With PET-OMat-S (machine-learned potential), we obtain for β-lithium aluminide in Fd-3m (uniaxially strained by -3% along [111]) an energy relative to the unstrained cell of 5.693 meV/atom and a uniaxial stress, positive in tension of -4.003 GPa. With PET-OMat-S (machine-learned potential), we obtain for ordered Ge$_{0.25}$Si$_{0.75}$ in P3m1 ((0001) in-plane biaxial strain of -2%) an energy relative to the unstrained cell of 10.93 meV/atom and a mean in-plane stress, positive in tension of -4.286 GPa. Calculations on Cd1 Ti1 in P4/nmm ((001) in-plane biaxial strain of +1%) with r²SCAN (remark: doubtful) yield an energy relative to the unstrained cell of 1.777 meV/atom. With MACE-MPA-0 (machine-learned potential), we obtain for iridium(IV) oxide (IrO$_{2}$) in P4$_{2}$/mnm ((001) in-plane biaxial strain of -2.4%) an energy relative to the unstrained cell of 16.81 meV/atom and a mean in-plane stress, positive in tension of -10.66 GPa. With SCAN, we obtain for As2 B1 Ga1 in P-4m2 (uniaxially strained by -2.4% along [110]) an energy relative to the unstrained cell of 4.184 meV/atom and a uniaxial stress, positive in tension of -3.094 GPa. With r²SCAN, we obtain for copper (Cu) in Fm-3m ((001) in-plane biaxial strain of -2.25%) (remark: doubtful) an energy relative to the unstrained cell of 7.220 meV/atom. Calculations on Cu3 Pt1 in Pm-3m (uniaxially strained by +1.2% along [001]) with PET-OMat-S (machine-learned potential) yield an energy relative to the unstrained cell of 0.615 meV/atom and a uniaxial stress, positive in tension of 1.273 GPa. With PBE, we obtain for zinc-blende cadmium monosulfide (ε$_{biax}$ = +4.5% in the (001) plane, all other strains zero) an energy relative to the unstrained cell of 33.57 meV/atom and a mean in-plane stress, positive in tension of 4.248 GPa. Calculations on ordered Mg$_{0.5}$Zn$_{0.5}$O in P3m1 (uniaxially strained by +4.5% along [0001]) with PET-OMAD-S (machine-learned potential) yield an energy relative to the unstrained cell of 9.463 meV/atom and a uniaxial stress, positive in tension of 5.897 GPa. Calculations on KMgH3 in Pm-3m (-2.25% uniaxial strain along [111], other dimensions held) with PET-MAD-S 1.6 (machine-learned potential) yield an energy relative to the unstrained cell of 2.113 meV/atom and a uniaxial stress, positive in tension of -2.439 GPa. With LDA, we obtain for boron nitride (BN) in P-6m2 ((0001) in-plane biaxial strain of +1.5%) an energy relative to the unstrained cell of 12.92 meV/atom and a mean in-plane stress, positive in tension of 16.23 GPa. With MACE-MPA-0 (machine-learned potential), we obtain for alpha-germanium(II) telluride in R3m ((0001) in-plane biaxial strain of +2%) an energy relative to the unstrained cell of 4.850 meV/atom and a mean in-plane stress, positive in tension of 1.361 GPa. Calculations on LiI in Fm-3m (+2% uniaxial strain along [001], other dimensions held) with MACE-MPA-0 (machine-learned potential) yield an energy relative to the unstrained cell of 0.967 meV/atom and a uniaxial stress, positive in tension of 0.534 GPa. Calculations on ordered AlP$_{0.5}$As$_{0.5}$ in P3m1 (ε$_{biax}$ = +3.6% in the (0001) plane, all other strains zero) with PBE yield an energy relative to the unstrained cell of 30.63 meV/atom and a mean in-plane stress, positive in tension of 5.694 GPa. Calculations on rock-salt lead monoselenide (ε$_{biax}$ = -2.4% in the (001) plane, all other strains zero) with PET-MAD-S 1.6 (machine-learned potential) yield an energy relative to the unstrained cell of 14.63 meV/atom and a mean in-plane stress, positive in tension of -3.571 GPa. With PET-OMAD-S (machine-learned potential), we obtain for Al1 B1 N2 in R3m (uniaxially strained by -0.5% along [0001]) an energy relative to the unstrained cell of 0.425 meV/atom and a uniaxial stress, positive in tension of -3.201 GPa.